Calculated properties

DFT (PBE) run on WN in P63mc, (10-10) surface, 7.6 Å film finished: mean nearest-neighbor separation = 1.986 Å, slab thickness between the outermost nuclei = 5.986 Å, minimum nearest-neighbour distance = 1.930 Å
DFT (PBEsol) run on InBP2, (11-20) film, about 7 Å thick (on the ordered crystal's own axes), with Sb for the outermost P finished: mean nearest-neighbor separation = 2.128 Å, z_max − z_min of the atomic positions = 7.360 Å, first-neighbor distance from a substitutional site to the film's host atoms = 2.255 Å
PBE+D3(BJ) run on rhombohedral MoS₂, freestanding sheet, 4 layers finished: mean nearest-neighbor separation = 2.400 Å, z_max − z_min of the atomic positions = 21.17 Å, mean interlayer spacing ⟨d⟩ = 6.013 Å
PBE+D3(BJ) run on PtPI in P3m1, freestanding sheet, 4 layers finished: mean nearest-neighbor separation = 2.549 Å, z_max − z_min of the atomic positions = 18.94 Å, mean interlayer spacing ⟨d⟩ = 5.312 Å
DFT-LDA run on InPd₂As in Pmn2₁, (100) face, 3.5 Å film finished: mean nearest-neighbor separation = 2.480 Å, slab thickness between the outermost nuclei = 2.689 Å, minimum nearest-neighbour distance = 2.422 Å
DFT-LDA run on Si₂N₂O in Cmc2₁, (110) face, 18.7 Å film finished: mean nearest-neighbor separation = 1.655 Å, slab thickness between the outermost nuclei = 17.12 Å, minimum nearest-neighbour distance = 1.600 Å
DFT (PBE) run on IrNiGe2 in Pmn21, (100) surface, 3.6 Å film finished: mean nearest-neighbor separation = 2.417 Å, slab thickness between the outermost nuclei = 2.592 Å, minimum nearest-neighbour distance = 2.417 Å
DFT (PBE) run on Rh₂O₃ in R-3c, (0001) face, 9.3 Å film finished: mean nearest-neighbor separation = 1.987 Å, slab thickness between the outermost nuclei = 8.040 Å, minimum nearest-neighbour distance = 1.923 Å